Simulation summary

[r2SCAN+rVV10] Ta₆PtAg (space group Pm-3): E_f = -0.1 eV/atom
[MACE-MPA-0 (machine-learned potential)] BaPd2Sn2 (space group C2/m): E_f = -0.7 eV/atom